Computed values

## Br8Cs4FeLi (#123), +3% isotropic strain within the (001) plane
PET-OMat-S (machine-learned potential) results
energy difference ΔE with respect to the unstrained lattice: 3.395 meV/atom
mean in-plane stress (negative in compression): 0.336 GPa

## BaSrHf2O6 (P4/mmm), +2% biaxial strain in the (001) plane, other dimensions held
PET-OMAD-S (machine-learned potential) results
energy difference ΔE with respect to the unstrained lattice: 13.66 meV/atom
mean in-plane stress (negative in compression): 7.412 GPa

## MgZn6O7 (R3m), +1% biaxial strain in the (0001) plane
SevenNet-0+D3(BJ) (machine-learned potential) results
energy difference ΔE with respect to the unstrained lattice: 1.727 meV/atom
mean in-plane stress (negative in compression): 2.265 GPa

## Hg3SSe2TeZn (#6), +1% isotropic strain within the (001) plane
PBEsol results
energy difference ΔE with respect to the unstrained lattice: 1.283 meV/atom
mean in-plane stress (negative in compression): 0.776 GPa

## 2H-CuInO2 (P63/mmc), +2% uniaxial strain along [0001]
PBEsol results
energy difference ΔE with respect to the unstrained lattice: 4.090 meV/atom
uniaxial stress (tension positive): 4.956 GPa

## AgGaOS (#25), -1.2% isotropic strain within the (010) plane
PET-MAD-S 1.6 (machine-learned potential) results
energy difference ΔE with respect to the unstrained lattice: 2.762 meV/atom
mean in-plane stress (negative in compression): -2.075 GPa

## wurtzite CdSe (P63mc), +1.5% biaxial strain in the (0001) plane
PBE results
energy difference ΔE with respect to the unstrained lattice: 3.182 meV/atom
mean in-plane stress (negative in compression): 1.121 GPa

## AlInSb2 (#8), uniaxially strained by +2% along [010], zero transverse strain
MACE-MPA-0 (machine-learned potential) results
energy difference ΔE with respect to the unstrained lattice: 2.266 meV/atom
uniaxial stress (tension positive): 1.344 GPa

## CaClMoS2 (#119), -1.5% [100] uniaxial strain
PET-OMAD-S (machine-learned potential) results
energy difference ΔE with respect to the unstrained lattice: 1.169 meV/atom
uniaxial stress (tension positive): -0.990 GPa

## cinnabar-type HgSe (P3221), +0.5% biaxial strain in the (0001) plane
SevenNet-l3i5+D3(BJ) (machine-learned potential) results
energy difference ΔE with respect to the unstrained lattice: 0.135 meV/atom
mean in-plane stress (negative in compression): 0.166 GPa

## Ge2Sc2Te5 (#164), +2.4% biaxial strain in (0001), no Poisson relaxation
rVV10 results
energy difference ΔE with respect to the unstrained lattice: 9.635 meV/atom
mean in-plane stress (negative in compression): 2.043 GPa

## BaO6PbSn2 (#123), uniaxially strained by -3% along [110], zero transverse strain
PBE results
energy difference ΔE with respect to the unstrained lattice: 11.36 meV/atom
uniaxial stress (tension positive): -8.329 GPa

## AlGa2InO6 (#8), +1.5% isotropic strain within the (010) plane
SevenNet-l3i5 (machine-learned potential) results
energy difference ΔE with respect to the unstrained lattice: 4.669 meV/atom
mean in-plane stress (negative in compression): 4.231 GPa

## t-zirconium(IV) oxide, -1% isotropic strain within the (001) plane
PBE results
energy difference ΔE with respect to the unstrained lattice: 4.123 meV/atom
mean in-plane stress (negative in compression): -5.416 GPa

## GaIn2P3 (#156), under +1.2% shear between [1-100] and [11-20]
PBEsol results
energy difference ΔE with respect to the unstrained lattice: 0.424 meV/atom
τ_shear: 0.476 GPa

## S4Se2Sn3 (#156), +2.4% isotropic strain within the (0001) plane
MACE-MPA-0+D3(BJ) (machine-learned potential) results
energy difference ΔE with respect to the unstrained lattice: 11.87 meV/atom
mean in-plane stress (negative in compression): 3.172 GPa

## Co3Pd (#12), -0.75% isotropic strain within the (001) plane
MEAM (force field) results
energy difference ΔE with respect to the unstrained lattice: 2.318 meV/atom
mean in-plane stress (negative in compression): -4.209 GPa

## rutile tin(IV) oxide (#136), +2% biaxial strain in (110), no Poisson relaxation
r²SCAN+SOC results
energy difference ΔE with respect to the unstrained lattice: 16.44 meV/atom
mean in-plane stress (negative in compression): 10.35 GPa

## Fe3Mn2 (#69), +1.2% [010] uniaxial strain
PET-OMat-S (machine-learned potential) results
energy difference ΔE with respect to the unstrained lattice: 1.051 meV/atom
uniaxial stress (tension positive): 2.503 GPa

## AgLiS (#63), +1% isotropic strain within the (010) plane
PBE+D3(BJ) results
energy difference ΔE with respect to the unstrained lattice: 0.423 meV/atom
mean in-plane stress (negative in compression): 0.428 GPa

## Al3NO3 (#166), uniaxially strained by +2% along [0001], zero transverse strain
PBEsol results
energy difference ΔE with respect to the unstrained lattice: 5.132 meV/atom
uniaxial stress (tension positive): 9.289 GPa

## C2MoSi (#156), +2.4% isotropic strain within the (0001) plane
PET-OMat-S (machine-learned potential) results
energy difference ΔE with respect to the unstrained lattice: 12.97 meV/atom
mean in-plane stress (negative in compression): 6.562 GPa

## indium gallium zinc oxide (InGaZnO4) (#160), +1.6% isotropic strain within the (0001) plane
PET-OMAD-S (machine-learned potential) results
energy difference ΔE with respect to the unstrained lattice: 4.727 meV/atom
mean in-plane stress (negative in compression): 3.921 GPa

## GeS3SeSn (#46), +1.5% isotropic strain within the (001) plane
PBE results
energy difference ΔE with respect to the unstrained lattice: 2.726 meV/atom
mean in-plane stress (negative in compression): 1.199 GPa

## HfO8Ti2V (#35), -1% isotropic strain within the (100) plane
PET-OMat-S (machine-learned potential) results
energy difference ΔE with respect to the unstrained lattice: 3.696 meV/atom
mean in-plane stress (negative in compression): -5.484 GPa

## Bi2FeSe4, free-standing 2D crystal, +6% in-plane biaxial strain
MACE-MPA-0 (machine-learned potential) results
energy difference ΔE with respect to the unstrained lattice: 44.28 meV/atom
average in-plane stress (tensile positive): 5.404 N/m

## Li2VBiO6 (R3), +2% biaxial strain in the (0001) plane
PET-OMAD-S (machine-learned potential) results
energy difference ΔE with respect to the unstrained lattice: 6.889 meV/atom
mean in-plane stress (negative in compression): 4.961 GPa

## cubic CsO4Cl (F-43m), +2.4% biaxial strain in the (111) plane
revPBE results
energy difference ΔE with respect to the unstrained lattice: 1.114 meV/atom
mean in-plane stress (negative in compression): 0.300 GPa

## beta-anhydrous magnesium chloride, +0.5% isotropic strain within the (0001) plane
PET-OMat-S+D3(BJ) (machine-learned potential) results
energy difference ΔE with respect to the unstrained lattice: 0.287 meV/atom
mean in-plane stress (negative in compression): 0.413 GPa

## Mo3W (#10), +2.4% [001] uniaxial strain
r²SCAN results
remark: doubtful
energy difference ΔE with respect to the unstrained lattice: 9.675 meV/atom

## rutile (titanium(IV) oxide), +2% [001] uniaxial strain
Buckingham (force field) results
energy difference ΔE with respect to the unstrained lattice: 4.503 meV/atom
uniaxial stress (tension positive): 7.082 GPa

## MoS2Se6W3 (#156), -2% [1-100] uniaxial strain
rev-vdW-DF2 results
energy difference ΔE with respect to the unstrained lattice: 4.922 meV/atom
uniaxial stress (tension positive): -3.940 GPa